When the reaction SiH2(g) + Cl* → SiH2Cl* (insertion in a surface bond) at a surface Ge atom next to Si on Cl-terminated Si(001)-(2×1) (periodic surface cell, 2.36 nm²) is calculated with r2SCAN+rVV10, the TS distance between the Si and Ge atoms that become bonded is 2.92 angstrom, the TS distance between the Si and Cl atoms that become bonded is 2.34 angstrom, the transition-state interatomic distance of the Ge–Cl bond broken in the reaction is 2.32 angstrom and the lower bound on the imaginary mode frequency at the first-order saddle point is 72 1/cm.

When the reaction SiH3Cl(g) → SiH2Cl* + H* (dissociative adsorption) at neighbouring atoms of two dimers in one row (bare Ge and bare Ge) on clean Ge(001) 2×1 (periodic surface cell, 2.56 nm²) is calculated with r2SCAN+rVV10, the TS distance between the Si and Ge atoms that become bonded is 2.67 angstrom, the TS distance between the H and Ge atoms that become bonded is 1.81 angstrom, the transition-state interatomic distance of the Si–H bond broken in the reaction is 1.70 angstrom and the lower bound on the imaginary mode frequency at the first-order saddle point is 116 1/cm.